Q: What does MS-PBEl give for HfZr2Ga3Al6 in Fmmm (remark: doubtful: the cell isn't fully relaxed)?
A: The average volume per atom is 17.5 Å3/atom.